Computed values

Calculations on a C atom (in C7H6O; bonded to H, O and C, and to O of the surface) of reacted benzaldehyde (inserted into a surface Si-O bond) on surface of dried amorphous SiO2, with exposed Si atoms under strain and 1.4 free OH per square nanometre (adsorbate coverage of 0.69 per nm²) with r2SCAN on r2SCAN+rVV10 geometries (remark: one small patch, and a learned potential made the glass; the surface is metastable, as it has a lower form; other products may be lower) yield a Q_Bader of C (ground state) of 1.12 e, a Bader charge on core-ionised C, counting the hole's positive charge of -0.04 e and an increase in the adsorbate's Bader electron population with the core hole (an overestimate of the charge transfer) of 0.57.

With r2SCAN on r2SCAN+rVV10 geometries, we obtain for a C atom (in C2H5; bonded to 2 H and C, and to 2 Ru of the surface) of reacted EtI (split into C2H5 (on Ru) and I (on Ru)) on bare Ru(0001) (coverage 0.99 per nm²) (remark: other products may be lower) a Q_Bader of C (ground state) of -0.24 e, a Bader charge on core-ionised C, counting the hole's positive charge of -1.06 e and an increase in the adsorbate's Bader electron population with the core hole (an overestimate of the charge transfer) of 0.74.